DFT results

crystal & symmetry & theory & remark & result & measured \\
\hline
FeSnSe2 & Pmmn & DFT-r2SCAN & - & density ρ 5.29 g cm⁻³; energy above the convex hull of competing phases 57 meV atom⁻¹; atomization energy per atom 3.62 eV per atom & - \\
CaMoAs$_{2}$ & P6$_{3}$/mmc, hexagonal & DFT-r2SCAN & - & net magnetic moment μ 0.0 μB/atom & - \\
Sn$_{2}$GeBr$_{6}$ & C2/m, monoclinic & r²SCAN+rVV10 & - & ΔH$_{f}$ -0.7 eV per atom & - \\
Ho$_{2}$RuGa & P4/mmm, tetragonal & DFT-r2SCAN & 4f moments left out & net magnetic moment μ 0.0 μB/atom & - \\
ScCoSi & Pnma, orthorhombic & DFT-r2SCAN & - & RMS Fermi velocity v$_{F}$,rms 1.65 10⁵ m/s & - \\
HgBr & I4/mmm & optB86b-vdW & - & ΔH$_{f}$ -0.4 eV per atom & formation enthalpy -24.7 kcal/mol, or -0.536 eV/atom (298 K) \\
ordered Hf$_{0.5}$Zr$_{0.5}$O$_{2}$ & I4$_{1}$/a, tetragonal & r²SCAN, of the electrons alone, at long wavelengths & - & n 2.214; birefringence 0.120 & - \\
Pb2MgTeO6 & R-3 & DFT-HSE06 & - & computed direct gap E$_{g}$^dir 4.35 eV; computed E$_{gap}$ with SO coupling 3.96 eV; density ρ 8.64 g cm⁻³; energy above the convex hull of competing phases 21 meV atom⁻¹ & - \\
CaPd$_{2}$Si$_{2}$ & I4/mmm, tetragonal & DFT-r2SCAN & - & variation of reflectance R with polarisation at 532 nm 27 points & - \\
SbTe$_{2}$ & P$\bar{3}$m1, trigonal & DFT-PBEsol & - & density ρ 6.79 g cm⁻³; DOS at the Fermi level 0.64 per eV per atom & - \\
InBi4F & P-3m1 & r²SCAN+rVV10 & - & net magnetic moment μ 0.0 μB/atom & - \\
cubic perovskite BaNbO$_{3}$ & Pm$\bar{3}$m, cubic & r²SCAN+rVV10 & - & spectral width of the transparent region above the lowest plasmon frequency 0.49 eV; spectral width of the hyperbolic region 0.00 eV; chroma 77; CIE 1976 lightness (L*) 50; CIELAB a* 68; b* component in CIE L*a*b* color space 36 & - \\
Cs$_{2}$SeCl$_{6}$ & Fm$\bar{3}$m, cubic & r²SCAN+rVV10 with independent particles and HSE06's gap, where absorption reaches 1 per μm & by direct transitions alone, 0.22 eV above the indirect gap & absorption onset (α = 1 μm⁻¹) 3.50 eV & - \\
BaCu$_{3}$Te$_{3}$ & P4/nmm, tetragonal & DFT-r2SCAN & - & net magnetic moment μ 0.0 μB/atom & - \\
BaGeN2 & I-42d & DFT-r2SCAN & - & atomic volume 16 A^3/atom & - \\
KAl(SeO$_{4}$)$_{2}$ & P$\bar{3}$, trigonal & DFT-HSE06 & - & computed VBM–CBM gap 5.8 eV & - \\
ScCuAsCl & P-3m1 & DFT-r2SCAN & - & ε$_{inf}$ 9.32; frequency of the lowest-lying optic mode at the zone centre 42 cm^-1; maximum zone-center phonon frequency with LO-TO splitting 305 cm^-1; average frequency of the IR-active modes 171 cm^-1 & - \\
EuTe$_{2}$ & P4/nmm, tetragonal & r²SCAN+rVV10 & - & energy above the convex hull of competing phases -26 meV atom⁻¹; DOS at the Fermi level 0.99 per eV per atom & - \\
Zr13Ni3Cu17Al & P1 & DFT-r2SCAN & - & atomic volume 16 A^3/atom & - \\
BiTe$_{3}$ & R$\bar{3}$m, rhombohedral & optB86b-vdW & - & net magnetic moment μ 0.0 μB/atom & - \\
ZrPtSi & F$\bar{4}$3m, cubic & DFT-r2SCAN & - & pressure coefficient of the highest zone-center phonon frequency 3.10 cm⁻¹ per GPa; −∂ln ω/∂ln V of the highest-frequency phonon at Γ 1.95; pressure derivative of the highest Raman-active phonon frequency 3.10 cm⁻¹ per GPa; lowest Grüneisen coefficient of Brillouin-zone-centre vibrations with frequencies exceeding 50 cm⁻¹ 1.95; bulk modulus B under hydrostatic conditions 166 GPa; maximum zone-center phonon frequency without the nonanalytic correction 264 cm^-1 & - \\
GeOsS & Pmn21 & DFT-r2SCAN & - & computed VBM–CBM gap 0.5 eV & - \\
MgZn(SeCN)4 & P-1 & DFT-r2SCAN & - & ΔH$_{f}$ 0.0 eV per atom & - \\
HP-LaPtSn & - & DFT-r2SCAN & - & net magnetic moment μ 0.0 μB/atom & - \\
VO(PO4) & Pnma & r²SCAN, of the electrons alone, at long wavelengths & - & n 1.876; birefringence 0.236 & - \\
Pb$_{3}$(AsO$_{4}$)$_{2}$ & P2$_{1}$/c, monoclinic & r²SCAN+rVV10 & - & ΔH$_{f}$ -1.5 eV per atom & formation enthalpy -1780.2 kJ/mol (298 K) \\
Cu$_{2}$ZrS$_{3}$ & Pmma, orthorhombic & DFT-r2SCAN & - & density ρ 4.82 g cm⁻³; energy above the convex hull of competing phases 49 meV atom⁻¹; atomization energy per atom 4.71 eV per atom & - \\
Cs$_{4}$HgP$_{2}$ & R$\bar{3}$m, rhombohedral & DFT-r2SCAN & - & atomic volume 45 A^3/atom & - \\
LiBaF$_{3}$ & Pm$\bar{3}$m, cubic & DFT-r2SCAN & without LO-TO splitting & highest phonon wavenumber at q = 0 (without LO–TO splitting) 380 cm^-1 & - \\
NbNBr$_{2}$ & Imm2, orthorhombic & DFT-HSE06 & - & computed VBM–CBM gap 1.4 eV & - \\
LiZnAl$_{6}$ & Fm$\bar{3}$m, cubic & PBEsol with the coupling to phonons & - & linear specific heat coefficient 10.17 mJ/(mol K²) & - \\
defect chalcopyrite CdGa2S4 & I-4 & DFT-r2SCAN & - & computed direct gap E$_{g}$^dir 2.71 eV & smallest direct gap 3.44 eV (optical absorption) \\